First-principles data

## (110)-oriented silicon with hydrogen surface termination outside the reaction site, band of the bend of SiH bonded to two Cl and Ge (the higher in wavenumber of 2 such; one mode per cell) at the reacting site after the step SiH2Cl2(g) → SiHCl2* + H* (at two bonded surface atoms (bare Ge and bare Ge)), 1.3 nm² supercell
GGA-PBEsol results
remark: not checked against measurements; the product may have lower forms
integrated IR absorption intensity per cell, polarised along the surface normal: 0.0 km/mol

## model SiOCH (amorphous SiO2, methylated, Si-CH3: 2.8/nm², OH: 1.4/nm²) after the step MoOF4 + O-H* → O-MoOF3* + HF, reaction MoOF3* + H2 → MoHOF2* + HF, 1.45 nm² surface unit cell
ωB97M-V//r2SCAN+rVV10 results
remark: not checked against measurements; one patch of a glass that a learned potential made; the reference surface relaxed to a lower form; the slab may have a lower form
energy barrier with respect to the adsorbed state: 1.63 eV
saddle-point energy relative to the isolated reactants: 1.51 eV
reaction energy from the separated reactants to the adsorbed products: 0.42 eV
reaction energy including product desorption, relative to the separated reactants: 1.04 eV
desorption energy of the gaseous by-product: 0.61 eV

## Si-doped polar orthorhombic HfO2 (Pca2₁) with Si on 3.12% of cation sites, unstressed, one Hf31SiO64 SQS, uniform polarization inversion, polar → tetragonal → reversed polar
r2SCAN+rVV10 results
remark: not checked against measurements
transition-state energy for polarization switching, relative to the initial polar state: 37.8 meV per formula unit
energy of the switched state relative to the initial state, with the dopant sites unchanged: 0.2 meV per formula unit
P_sp (half the switching charge along c): 48.9 μC/cm²

## 3R-stacked bilayer MoS2 (AbA BcB), P = 0.5 GPa along the layer normal, ABC notation starting at the bottom, uppercase for anion sites
optB86b-vdW results
remark: not checked against measurements
valence band edge E_v relative to the vacuum above the top surface: -5.666 eV
conduction band edge E_c relative to the vacuum level on the upper side: -4.423 eV

## Mo adatom on Si-terminated A15 Mo3Si(111), most stable bulk-truncated termination
RPBE results
remark: the same calculation in r2SCAN missed its lab check on pure metals' adatoms; its lowest form is Mo on Si's site plus Si adatom; a lower path may exist; this ideal face wouldn't be stable in equilibrium
saddle-point energy for migration relative to the initial site: 1.64 eV
E_a of diffusion, formation energy included, stoichiometric crystal at 300 °C: 2.18 eV
migration barrier counted from the lowest metastable state on its path: 1.53 eV

## SnO2:F (P42/mnm, 1.56% of O sites, [F] = 8.6×10²⁰ cm⁻³), neutral dopants on a regular lattice, r2SCAN cell of the dopant-free crystal, SOC off
LAK on r2SCAN geometries results
remark: not checked against measurements
Fermi level position above the CBM: 1.063 eV

## P42/nmc tetragonal ZrO2, Sc on 6.25% of cation sites, compensating O vacancies on 1.56% of O sites, Zr30Sc2O63 SQS supercell, one configuration, matched to the polar phase's (111) plane at +3% biaxial strain, own lowest-energy orientation
r2SCAN+rVV10 results
remark: the tetragonal cell is distorted, and is tetragonal only on average
V per cation: 34.51 Å^3
average biaxial film stress σ_f (compressive negative): 4.2 GPa

## gas-phase dissociative electron attachment e⁻ + PMe3 → PMe2 + CH3⁻
CCSD(T)//ωB97X-D3(BJ) results
remark: not checked against measurements
reaction threshold energy from thermochemistry at 0 K: 3.05 eV

## pristine W(110), reaction HfI4 → HfI3* + I* at a full inhibitor layer of bis(dimethylamino)dimethylsilane (bound by SiMe2(NMe2)2 → SiC4H12N* + C2H6N*; 1.3 per nm²), 1.48 nm² supercell, gas pressure 10 Pa
transition-state theory on optB88-vdW//r2SCAN+rVV10 results
remark: not checked against measurements; from a constrained structure, not a true saddle; the inhibitors move aside, over an unknown barrier; the rate leaves out the wait in a deeper state, so may be far too fast; the top may be a constrained point on the way into the layer; with estimated vibrations
log10 k_fwd (k_fwd in s⁻¹, adsorbed reactant) at 250 °C: -1.4

## VN (P-6m2, No. 187), W diffusing by the vacancy mechanism, occupying the V lattice site, associated with a missing V atom
optB86b-vdW on r2SCAN geometries results
remark: not checked against measurements; activation energies built on it missed their lab check
E_m along [001]: 3.58 eV
E_m (3D), upper bound: 4.04 eV
highest saddle-point energy for solute jumps, relative to the most stable solute–vacancy pair: 3.58 eV

## the gas-phase ion-pair formation e⁻ + SOF → SF⁺ + O⁻ + e⁻
B2GP-PLYP-D3(BJ)//ωB97X-D3(BJ) results
remark: not checked against measurements
reaction threshold energy from thermochemistry at 0 K: 13.97 eV

## ferroelectric LiNbO3, Nb-site Ga, optimal growth conditions for doping, Ga at -3.7 eV and Nb at -7.72 eV on a chemical-potential scale where the pure elements are 0
r2SCAN with HSE06 band edges results
remark: not checked against measurements
defect formation energy at the valence band maximum (q = +4): -1.02 eV
defect formation energy at the valence band maximum (q = +3): -0.58 eV
defect formation energy at the valence band maximum (q = +2): 0.63 eV
defect formation energy at the valence band maximum (q = +1): 2.24 eV
defect formation energy at the valence band maximum (q = 0): 4.09 eV
defect formation energy at the valence band maximum (q = -1): 5.30 eV

## Zn-doped anatase TiO2 with 1 Zn substituting for Ti and 1 oxygen vacancy per 16 formula units, lowest-energy configuration found, zero stress, space group Pm
r2SCAN+rVV10 results
remark: not checked against measurements
O contribution to the valence band maximum: 0.79
Zn contribution to the valence band maximum: 0.15
Ti contribution to the valence band maximum: 0.07
fractional contribution of titanium to the conduction band edge: 0.97

## 4H-SiC (P63mc), Zn on Si's site, 4H polytype, charge -1, spin 1/2, on the hexagonal site of Si, about Cs symmetry, nucleus: C with 4 Si at 1.88 to 1.90 Å, 5.99 Å from the atom with the most spin, mean of 2 alike
DD-PBE0 on HSE06 geometries results
carbon-13 contact hyperfine coupling: 3.66 MHz
¹³C anisotropic hyperfine parameter b (A∥ = a + 2b): 2.87 MHz
net spin within the atom's Voronoi cell: 0.024 electrons

## interfacial F in the Ir(111)/Ti-TiN(111) coincidence interface (Ti-terminated TiN), interfacial solute density of one atom per 1.02 nm², 16:13 surface cells in coincidence at 13.9°, TiN side strained by 0.8% and 0.8%
r²SCAN results
remark: this method missed its lab check; an idealized interface, with no sites tried inside the TiN; the conductor would break within itself first
Rice-Wang strengthening energy per solute atom (positive = strengthening, negative = embrittling), solute remaining on the TiN surface: -4.31 eV
solute effect on work of separation, ΔW_sep per unit area, solute on the TiN cleavage surface: -0.67 J m⁻²

## monoclinic ZrO2, Si–N defect pair (Si_Zr–N_O), charge -1, on the O site with 4 Zr at 2.15 to 2.27 Å, atom: Zr with 6 O at 2.09 to 2.24 Å and 1 N at 2.28 Å, 2.3 Å from the defect
r²SCAN results
ground-state q_Bader(Zr): 2.61 e
Δq_Bader(Zr) relative to the pristine bulk: -0.05 e

## wz-Zn0.67Mg0.33O with La and compensating vacancies on 12.5% and 6.25% of the cation lattice sites, respectively, unstressed, disorder represented by a single Zn23Mg16La6O48 quasirandom cell
r²SCAN results
remark: not checked against measurements
longitudinal wave velocity along the c axis at constant electric displacement: 5.93 km s⁻¹

## 1.56 at.% In-substituted Ge (Fd-3m, impurity density 6.8×10²⁰ cm⁻³), periodic array of neutral dopants, at the undoped r2SCAN lattice, conduction band edge taken at L
r²SCAN results
remark: the same calculation in HSE06 missed its lab check
SOC-induced change in optical effective mass (undoped host, rigid bands, same hole concentration): 14 %

## bilayer of WSSe (Se-W-S from the bottom) on MoSSe (Se-Mo-S from the bottom) in AbA AcA stacking, site letters run upward, cations lowercase and anions uppercase, layers constrained to equal in-plane lattice constants
HSE06-D3(BJ) on r2SCAN+rVV10 geometries results
remark: not checked against measurements; sensitive to the layer spacing, which this method didn't relax
energy measured from that of the AbA BaB registry: 126.84 meV per unit cell

## orthorhombic ScRuSi, r2SCAN-relaxed structure, b < a < c
HSE06 + Boltzmann transport with a constant mean free path results
remark: the same calculation in r2SCAN missed its lab check; so anisotropic that a polycrystal's value can lie far from the mean
effective carrier density derived from the magnitude of the averaged Hall coefficient at 295 K: 1.37 ×10²² cm⁻³
Hall-effect mobility at 295 K per nm of carrier mean free path: 3.26 cm2/V·s

## Cl on O's site in amorphous InGaZnO4 of low density (4.75 g/cm³), at an O site originally bonded to Zn at 2.06 Å, In at 2.07 Å, In at 2.09 Å
HSE06 (relaxed in HSE06) results
remark: a learned potential made the glass; not checked against measurements; one site in one model
ΔE_rxn of O vacancy filling (½Cl2 reference, charge 0 → +1, E_F = E_C, negative when favored): -1.35 eV
ΔE_rxn of O vacancy filling (½Cl2 reference, charge +2 → +1, E_F = E_C, negative when favored): -2.65 eV

## RuCp2 adsorbed on amorphous Al2O3 with 7.2 OH per nm², coverage 0.90 per nm², intact
r2SCAN+rVV10 results
remark: one small patch, and a learned potential made the glass; the surface is metastable, as it has a lower form
net QTAIM charge of the adsorbate: 0.02 e
vacuum energy level shift on adsorption: -0.19 eV

## reaction Ru(PF3)5(g) + 15/2 CH3OH(g) → Ru(s) + 15/2 CO(g) + 5 PH3(g) + 15 HF(g)
CCSD(T) with measured sublimation enthalpies results
change in enthalpy on reaction, ΔH, at 298 K: 16.17 eV

## gas-phase dissociation BMe2(NH3)⁻ (in loosely held pieces) → BMe2⁻ + NH3
ωB97M-V//ωB97X-D3(BJ) results
remark: not checked against measurements; the ion is at best metastable; a dipole-bound anion wouldn't show in this basis
ΔE_diss(0 K): 0.32 eV

## the gas-phase dissociative ionization e⁻ + GeCl(OEt) → Ge(OEt)⁺ + Cl + 2 e⁻
B2GP-PLYP-D3(BJ)//ωB97X-D3(BJ) results
remark: not checked against measurements
reaction threshold energy from thermochemistry at 0 K: 10.58 eV

## freestanding (11-20)-oriented film of wurtzite GaN (P63mc, 10 cation layers thick), with 4 adsorbed H2O per face in a 29 Å² surface unit cell
one-shot HSE06 on r2SCAN+rVV10 orbitals and geometries results
remark: not checked against measurements; some molecules are loosely bound and turn easily; sensitive to the arrangement of H
Δ(E_vac − E_VBM) relative to the bare film (bulk VBM, mean of the two faces): -0.62 eV

## a-GaZnO (Ga:Zn = 1:1), Zn atom (bonded to 4 O; to 5 O without the defect; 2.90 Å from the defect) at an O vacancy holding two H (charge +2; as one H on metal and a hydroxyl; the missing O was bonded to 2 Ga and 2 Zn; nearest metals Ga at 1.8 Å, Zn at 2.6 Å, Zn at 2.9 Å, Ga at 3.0 Å and Zn at 3.1 Å)
r²SCAN results
remark: such values missed their lab check; a learned potential made the glass; the sign means little, as η is near 1
electric quadrupole interaction constant C_Q(⁶⁷Zn): -15.0 MHz
EFG asymmetry parameter η: 0.98

## perovskite (SrTiO3)_8 containing 7 substitutional Sn at Ti positions, one quasirandom cell at its zero-stress lattice parameters, P-1 space group, pseudocubic axes ordered a ≤ b ≤ c
PBEsol on r2SCAN+rVV10 geometries results
remark: this method missed its lab check
clamped-ion permittivity ε_∞,a: 4.54
ε_∞ along b: 4.55
ε_∞ along c: 4.55

## fluorine incorporated in place of oxygen in the amorphous In2O3 network, on a fourfold-coordinated O site with In neighbors at 2.10, 2.18, 2.21 and 2.22 Å in the defect-free host
HSE06 (relaxed in HSE06) results
remark: a learned potential made the glass; not checked against measurements; one site in one model; includes a lasting rearrangement of the glass
(+/−) thermodynamic transition level below the conduction band edge: -0.96 eV

## aluminum on the Ru sublattice at the Σ3 (111)[1-10] symmetric tilt grain boundary in RuAl with the CsCl structure, segregant areal density 6.49 nm^-2
r2SCAN + Landauer transport results
remark: this method missed its lab check on pure metals' clean boundaries; may not be converged
Δγ_GB (specific resistance change from the clean GB): 1.26 fΩ m²
RA: 2.76 fΩ m²
mean reflection coefficient for electrons: 79.3 %
Landauer G/A: 0.2872 ×10¹⁵ S/m²

## amorphous Ta2O5 with 4.7 OH per nm², reaction O-H* + MoOCl4 → O-MoCl4(OH)*, 1.27 nm² cell
r2SCAN+rVV10 results
remark: one patch of a glass that a learned potential made; the slab has a lower form
d_TS(H–O) of the bond formed in the reaction: 1.14 Å
d_TS(Mo–O) of the bond formed in the reaction: 1.76 Å
d_TS(O–H) of the bond cleaved in the reaction: 1.27 Å
lower bound on the magnitude of the imaginary vibrational frequency at the transition state: 460 1/cm

## gas-phase ion-pair formation e⁻ + MoCl4(NEtMe) → MoCl3(NEtMe)⁺ + Cl⁻ + e⁻
ωB97M-V//ωB97X-D3(BJ) results
remark: not checked against measurements
reaction threshold energy from thermochemistry at 0 K: 6.21 eV